Computed values

With DFT-PBE, we obtain for the (001) face of tetragonal SnF$_2$ (10.2 Å thick) a theoretical bandgap energy of 2.89 eV. With HSE06@PBE, we obtain for the (100) surface of InGaSTe in Pmn21 (4.1 Å film) a theoretical min. direct gap of 1.365 eV. With DFT-PBEsol, we obtain for a neutral B antisite on the Fe site in calcite-type FeBO$_3$ (simulation box of 40 atoms) a net spin magnetization integrated over the cell of 5 Bohr magnetons and a largest local spin magnetic moment μ$_{spin}$ of 3.637 Bohr magnetons. Calculations on a 2D slab of TiZnSb$_2$ in R3m (1 ML) with PBE+D3(BJ) (remark: doubtful) yield an electron affinity of 4.25 eV. Calculations on the (010) face of ordered InBr$_{0.5}$I$_{0.5}$ in Amm2 (4.6 Å thick) with DFT-PBEsol yield a theoretical bandgap energy of 1.82 eV. With PBE0, we obtain for ordered BiSb$_3$Se$_{0.5}$S$_{0.5}$Te$_5$ in Pm (remark: doubtful: it includes the strain energy of another functional's geometry) an energy of mixing ΔE$_{mix}$ (reference states: BiSb$_3$SeTe$_5$ and BiSb$_3$STe$_5$, both in space group R3m) of 1.247 meV atom⁻¹. Calculations on the (010) face of VTaO$_5$ in P2$_1$/m (9.3 Å thick) with r²SCANh yield a theoretical min. direct gap of 2.381 eV. Calculations on Se incorporated on the Br sublattice in ordered LiCl$_{0.75}$Br$_{0.25}$ in Cmmm (1 of 4 replaced) with DFT (LDA) yield a ΔE$_{sub}$ of 3.38 eV. With r²SCAN+rVV10, we obtain for rutile GeO$_2$ a theoretical bandgap energy of 1.79 eV. Measurements on GeO2 (P42/mnm) find a band gap of 4.68 eV (rutile). Calculations on Zn incorporated on the Al sublattice (site 3 of 5) in Al$_5$GaP$_3$As$_3$ in P3m1 (1 of 20 replaced) with DFT-r2SCAN yield a cell length a of 3.933 Å, a unit-cell edge length c of 19.38 Å, an average nearest-neighbor distance at the 4-coordinate dopant site of 2.420 Å and a relative variation of the volume per atom of -0.121 %. With DFT-PBE, we obtain for the (10$\bar{1}$0) face of Al$_3$In$_3$P$_3$Sb$_2$As in P31m (18.9 Å thick) an electron affinity of 4.01 eV. With PBE+D3(BJ), we obtain for Bi substituting for Zr in Hf2ZrSe6 in P-3m1 (1 in 4) a ΔE$_{sub}$ of 4.12 eV. With DFT-PBE, we obtain for a neutral Mg antisite on the Al site (4-fold site) in Al$_2$MgO$_4$ in Imma (simulation box of 28 atoms) (remark: doubtful: the moment doesn't fit the electron count, so bands are partly filled on this k-mesh) a net spin magnetization integrated over the cell of 0.500 Bohr magnetons and a largest local spin magnetic moment μ$_{spin}$ of 0.157 Bohr magnetons. Calculations on a neutral Al vacancy (site 4 of 4) in Al4N3P in Pm (under +1.5% of biaxial strain in the (001) plane (on the ordered crystal's own axes), 32-atom cell, from the pure elements) with DFT-PBE yield an E$_{form}$ of 6.16 eV. Calculations on the (110) face of L10 FeNi (3.5 Å thick) with DFT-PBEsol yield a net magnetic moment μ of 1.76 μB/atom. Calculations on ordered Sc$_{0.75}$Al$_{0.25}$N in Pm$\bar{3}$m with PET-MAD-S 1.6 (machine-learned potential) yield an E$_f$ of -1.93 eV/atom. Calculations on the (010) face of In$_3$PSb$_2$ in Imm2 (13.4 Å thick) with DFT-PBE yield an electron affinity of 4.16 eV. With EAM (force field), we obtain for a neutral single vacancy in fcc Ru (relative to the pure elements, supercell of 27 atoms) an E$_{form}$ of 1.92 eV. With r²SCAN+D3(BJ), we obtain for the (100) face of AlVLi$_2$O$_4$ in Pmmn (6.0 Å thick) a net magnetic moment μ of 0.25 μB/atom. With DFT-r2SCAN, we obtain for a neutral F interstitial defect in NbYO$_4$ in P2/c (simulation box of 24 atoms) a net spin magnetization integrated over the cell of 0.914 Bohr magnetons and a largest local spin magnetic moment μ$_{spin}$ of 0.159 Bohr magnetons. Calculations on a 2D slab of ordered Sn$_{0.5}$Ge$_{0.5}$Se in Pmc2$_1$ (2 ML) with rev-vdW-DF2 yield a mean nearest-neighbor separation of 2.634 Å, a thickness d from the bottommost to the topmost atom of 8.454 Å and a mean interlayer d-spacing of 5.611 Å. Calculations on a slab cut parallel to the (110) plane of RhFe (ca. 11 Å thick, outermost iron exchanged for indium) with DFT-PBE yield a mean nearest-neighbor separation of 2.575 Å, a thickness d from the bottommost to the topmost atom of 9.571 Å and a distance from a substituted site to the nearest host atom in the film of 2.685 Å. With DFT-PBEsol, we obtain for the (11$\bar{2}$0) face of WZ InP (4.1 Å thick) an E$_{vac}$ − E$_{VBM}$ of 5.60 eV. In the lab, InP (F-43m) shows an ionisation energy of 5.75 eV. With HSE06@PBE, we obtain for a 2D slab of PtSnS$_4$ in P2/m (3 ML) an electron affinity of 4.68 eV.